Computed values

substitutional carbon on the silicon site in the vicinity of the polar-face 4H-SiC/SiO₂ interface, 0.8 Å into the 4H-SiC from interface 1, the Si face, (0001), of 4H-SiC against SiO2, at a site bonded to 3 C + 1 O by HSE (remark: one site in one model; a metastable level; includes a wider rearrangement of the stack; its depth differs with its charge; this method missed its lab check; includes rebonding) → E_vert(+1 → 0) − EV in 4H-SiC 2.97 eV, lattice relaxation energy following the vertical +1 → 0 transition 2.82 eV, total mass-weighted displacement, +1/0 15.2 amu^½ Å